Calculated properties

Ba2TiSi2O8 [P4bm, tetragonal], substitutional potassium on the barium site / HSE (remark: further charges may be stable) / (0/1-) level relative to the valence band maximum 0.76 eV / (0/1-) level's depth below the conduction band minimum 5.09 eV
Sc2GaGe (111) surface [Amm2, orthorhombic], Ga-terminated, with Sc beneath / r²SCAN / workfunction 4.03 eV
Ba5SiO4Br6 [C2/c], (110) surface, ending in half a plane of Br over Br and Ba / r²SCAN+rVV10 / outward displacement of the outermost Br atoms relative to the slab centre -0.04 Å
SbAsO4 (011) surface [P21/m, monoclinic], Sb-terminated, with O and 2 O beneath / r²SCAN+rVV10 / energy of the lowest unoccupied surface state below the CBM 0.26 eV / mean in-plane tensile surface stress -0.3 N/m
Y4GeN3 (0001) surface [P63/mmc, hexagonal], Ge-terminated, with Y beneath / r²SCAN / workfunction 5.53 eV
NaVO2F2 [P21, monoclinic], substitutional silicon on the vanadium site / r²SCAN with HSE06 band edges / number of unpaired electrons in the +2 charge state 1 / number of unpaired electrons in the +1 charge state 0.00 / number of unpaired electrons in the 0 charge state 1 / number of unpaired electrons in the -1 charge state 0.00
ordered In0.5Al0.5N [Pna21, orthorhombic], substitutional magnesium on the indium site / r²SCAN with HSE06 band edges (remark: further charges may be stable) / no-phonon line energy for electron trapping by the defect in charge state 0 2.14 eV / lattice relaxation energy for electron capture by the 0 charge state 0.55 eV / ⟨ħω⟩ (e⁻ capture, initial q = 0) 60 meV / HR factor S, lower limit (e⁻ capture, charge state 0) 9.2 / classical nonradiative multiphonon (NMP) barrier for electron capture in charge state 0 1.15 eV / E_em (radiative e⁻ capture, initial charge 0) 1.59 eV
ErCuS2 [Pnma, orthorhombic], substitutional zirconium on the erbium site / r²SCAN with HSE06 band edges (remark: further charges may be stable) / zero-phonon transition energy for hole capture by the q = 0 defect 1.81 eV / lattice relaxation energy for hole capture by the 0 charge state 0.26 eV / average phonon energy for hole capture in charge state 0 32 meV / lower bound on the HR factor for hole capture at charge 0 8.0 / classical hole capture barrier (q = 0) 2.31 eV / vertical emission energy for radiative hole capture by the 0 state 1.55 eV